[HSE06] monoclinic ZrO2 [P21/c], Ga on Zr's site next to N on O's site, in its lowest form at each charge (remark: not checked against measurements): trap level E_t − E_v (+3/+2) = 1.50 eV, linear pressure coefficient of ε(+3/+2) − E_VBM = -23 meV/GPa, pressure coefficient of E_C − ε(+3/+2) = 19 meV/GPa
[BEEF-vdW on rescaled rev-vdW-DF2 geometries] rhodium incorporated at one Al lattice site 5.8 Å beneath the RuAl(100) surface (Al-terminated) (remark: the same calculation in rev-vdW-DF2 missed its lab check on pure metals): Rh_Al defect formation energy with chemical potentials from solid Rh and solid Al = 2.22 eV
[PBEsol] bare iridium (111) substrate, band of the Si-Cl stretch of Cl bonded to Ir and Si (mixed with the bend of IrH bonded to 9 Ir and Si; symmetric Ir-Si stretch of SiH bonded to Cl and two Ir; the lower in wavenumber of 2 such; one mode per cell) at the reacting site before the step SiH2Cl* → SiH2* + Cl* (earlier: SiH2Cl2 dissociates at its bond to Cl), 1.0 nm² cell (remark: not checked against measurements; one H had left the Si atom beforehand, which the equation doesn't show): IR band intensity per simulation cell (electric field along the surface normal) = 0.2 km/mol
[r2SCAN+rVV10] hydroxyl-terminated wurtzite ZnO(0001) with bridging OH at a surface density of 5.6 nm⁻², surface Zn atom (bonded to 4 O; 1.4 Å below the adsorbate-free surface's top heavy atom; one of 3 alike) beside intact adsorbed SiMe2(NMe2)2, coverage 0.92 per nm² (remark: the slab has an unscreened polarization field; a bond of the surface opens): minimum Zn–O bond length = 1.96 angstrom, maximum Zn–O bond length = 2.02 angstrom
[DD-r2SCAN] zircon-type ZrSiO4, vacancy on the O sublattice paired with a substitutional La impurity at the Zr site, in its lowest form at each charge (remark: not checked against measurements): trap level E_t − E_v (-1/-2) = 7.01 eV, linear pressure coefficient of ε(-1/-2) − E_VBM = 18 meV/GPa, pressure coefficient of E_C − ε(-1/-2) = 9 meV/GPa
[RPBE//rev-vdW-DF2] C6H6 adsorbed on Ru/Si-terminated CsCl-type RuSi(110) precovered with 14.4 Si per nm², 0.97 nm² cell (remark: the same calculation in rev-vdW-DF2 missed its lab check on clean surfaces; it binds differently on the clean surface): change in E_ads with respect to the pristine surface (positive = less strongly bound) = -0.43 eV
[B3LYP-D4/C-PCM] the aqueous cleavage of the Sn-O bond of Sn(CH3)2(OH)-OSn(OH)2CH3 (a cluster model of a tin-oxo resist) by OH⁻, 3 further explicit waters, etchant at 1 mol/L, hydrolysis (remark: this method missed its lab check; rough, as its top isn't a saddle; the metal has fewer neighbors than in many solids, so may react far more easily than its film; the metal may hold too few waters; ωB97M-V's barriers on metals are below measured ones; forms with a further bridge, which can be much lower, were left out): Gibbs free energy increase at 25 °C between the two points that define the ωB97M-V barrier = 13.6 kJ mol⁻¹
[RPBE on rescaled PBEsol geometries] Ru [P63/mmc], solute Co on the (0001) surface, unreconstructed, with the B step (close-packed, with a triangular microfacet), on the vicinal (01-19) surface with terraces 10.5 Å wide on average, between A and B steps in turn, one Co per 8.1 Å of step, with Co attached to the step as an adatom: Co magnetic moment = 1.8 μB
[r2SCAN+rVV10] Si3N4 (amorphous, surface NH2: 4.3 nm⁻², surface NH: 4.3 nm⁻²), etch step (*N)2SiF2 + HCl(g) → (*N)SiClF2 + *NH (HCl breaking the Si-N back bond; once the site has reacted with 1 HF), at the Si that starts bonded to F at 1.59, F at 1.60, N at 1.71 and N at 1.73 Å, whose 1.71 Å bond breaks, 1.16 nm² cell (remark: its edge-sharing tetrahedra may be unusually reactive; one patch of a glass that a learned potential made; one site of one small amorphous model; the surface is metastable, as it has a lower form): ΔE_ZPE for forming the product from the separated reactants = 0.15 eV
[HSE06 (relaxed in HSE06)] N on O's site in amorphous In-Zn oxide (In:Zn = 5:1), Fermi level at the conduction band minimum, against ½N2 and ½O2 (remark: a learned potential made the glass; not checked against measurements, and a related check on crystals missed): standard deviation of the defect formation energy across sites (q = -1) = 0.30 eV
[DLPNO-CCSD(T)/CBS//B3LYP-D4 plus ωB97M-V/SMD solvation] B-O cleavage by aqueous OH⁻ etchant in a B(OH)2-OSi(OH)3 cluster model of BSG (borosilicate glass), 2 further explicit waters, etchant at 1 mol/L, associative path (remark: this method missed its lab check): complexation free energy at 25 °C (reactant complex minus separated reactants) = -39.4 kJ mol⁻¹, free energy of the B–O bond-forming transition state TS1 relative to the isolated reactants at 25 °C = 9.7 kJ mol⁻¹, G_rel of the 1st intermediate (adduct, T = 25 °C, referenced to separated reactants) = 8.7 kJ mol⁻¹, relative Gibbs energy of the adduct INT2 (25 °C, separated reactants as zero) = -40.0 kJ mol⁻¹, ΔG(TS3, B–O cleavage) vs. separated reactants at 25 °C = 11.8 kJ mol⁻¹, product-complex free energy at 25 °C, referenced to the free reactants = -34.0 kJ mol⁻¹
[PBEsol on HSE06 geometries] α-aluminum oxide, substitutional N impurity at the O site paired with a substitutional Mg impurity at the Al site, charge 0, spin 1, about C1 symmetry, nucleus: Mg with 5 O at 1.90 to 2.13 Å and 1 N at 2.30 Å, part of the defect, 2.3 Å from the atom with the most spin (remark: the isotropic part lacks core polarization): isotropic hyperfine constant a(²⁵Mg) = 0.51 MHz, anisotropic ²⁵Mg hyperfine coupling constant b (A∥ = a + 2b) = -0.53 MHz
[rev-vdW-DF2] dissociation of adsorbed SiH3CH3 into SiH2CH3* and H* on Si-terminated NiSi2(111) bearing 7.8 CO per nm², 1.15 nm² cell (remark: this method missed its lab check on clean surfaces' barriers; an adsorbed state may be short-lived; the layer has a lower arrangement that the search missed; the surface itself rearranges; the layer is metastable): E_TS − E_IS, with the adsorbed reactant as initial state = 0.52 eV
[RPBE on r2SCAN geometries] tungsten semicarbide [P-31m, No. 162], La diffusion via vacancies, on W's site, paired with a vacancy of W (remark: not checked against measurements; activation energies built on it missed their lab check): E_m in the (001) plane = 4.16 eV, upper bound on the 3D migration barrier = 4.42 eV, maximum saddle-point energy of the dopant-moving jumps, with the lowest dopant–vacancy pair as zero = 3.98 eV
[binary-encounter-Bethe (BEB) theory on G0W0 levels//ωB97X-D3(BJ)] gaseous SnH2Me, name: dihydrido(methyl)tin (remark: not checked against measurements): electron energy at the ionization cross section maximum = 58 eV
[PBEsol ΔSCF on r2SCAN+rVV10 geometries] pristine p(2×2)-reconstructed Ge(100) with buckled dimers, Hf atom (bonded to 4 N, and to 2 Ge of the surface) of intact adsorbed Hf(NMe2)4, coverage 0.78 per nm² (remark: its lab check passed, but had no case like this; its calibration, in a metal, may not carry over; less sure, as electrons probably drifted into a level that the hole pulls down; less sure for a transition metal in a compound): binding energy E_b of the hafnium 4f7/2 level with respect to the vacuum level of the surface without adsorbates (calibrated to one measured line) = 20.66 eV